Within DFT-PBEsol, ordered W0.75Mo0.25(010) (Immm) (thickness t = 4.5 Å) is found to have a work function Φ of 4.6 eV.

Within SevenNet-0+D3(BJ) (machine-learned potential), neutral Ge on the Zr site (site 2 of 2) in ordered ZrSi0.5Ge0.5O4 (C2) (24-atom simulation cell, with respect to the elemental phases) is found to have a formation energy E_f of 7.1 eV.

Cu2O(111) (Pn-3m) (thickness t = 7.5 Å) was studied in DFT (LDA), where its conduction band minimum below the vacuum level equals 4.5 eV. As measured, Cu2O (cuprite, Pn-3m) has an electron affinity of 3.1 eV (300 K, approximate value).

Within DFT-PBEsol, the (11-20) surface of CuAgInSn (P3m1) (8.5 Å film) is found to have a work function Φ of 4.3 eV.

Within DFT-r2SCAN, Si-site As (site 4 of 9) in ordered Ge0.5Si4.5C2 (Cm) (sublattice concentration 1/18) is found to have a substitutional energy of 0.8 eV.

Se-site Cl in HfSSe (P3m1) (sublattice concentration 1/9) was studied in DFT (LDA) (remark: doubtful: it includes the strain energy of another functional's geometry), where its substitutional energy equals -1.0 eV.

A 2D sheet of Sn2BiSb3Te8 (Pm) (1L) was studied in r²SCAN+rVV10 (remark: doubtful: it includes the strain energy of another functional's geometry), where its formation enthalpy equals -0.2 eV per atom.

Within DFT-PBEsol, neutral Li on the vanadium site in Li2VO2 (C2/m) (30-atom host supercell) is found to have a mean radial displacement of the defect's first coordination shell (positive outward) of 0.022 Å and a largest displacement magnitude among host-lattice atoms of 0.121 Å.

Within DFT-PBEsol, AgCu2AuSn2(100) (I4mm) (thickness t = 4.1 Å) is found to have an average nearest-neighbour interatomic distance of 2.566 Å, a film thickness measured between the outermost atomic centers of 3.960 Å and a minimum interatomic distance of 2.486 Å.

A 2D sheet of Bi5SbTe9 (Cm) (1L) was studied in rVV10, where its VBM depth below vacuum equals 5.4 eV.

Within DFT-PBEsol, Nb2Cr2CN (P4mm) is found to have a formation enthalpy of -0.6 eV per atom.

Within DFT (LDA), rock-salt ZrN(001) (thickness t = 11.5 Å) is found to have a γ_surf of 1.8 J/m^2.

A neutral N vacancy defect (site 1 of 4) in Sc4In3N7 (C2/m) (42-atom simulation cell, with respect to the elemental phases) was studied in DFT-PBE, where its formation energy E_f equals 3.3 eV.

Within DFT-r2SCAN, the (11-20) surface of CdNiSe2 (R3m) (8.2 Å film) (remark: doubtful: it includes the strain energy of another functional's geometry) is found to have a γ_surf of 0.4 J/m^2.

Within DFT-r2SCAN, a neutral S vacancy defect in a sheet of Hf3S2Se2Te2 (27-atom host supercell) is found to have a work function Φ of 4.7 eV.

Within EAM (force field), a neutral Al interstitial in Al (Fm-3m) (27-atom cell, from the pure elements) is found to have a formation energy E_f of 3.6 eV.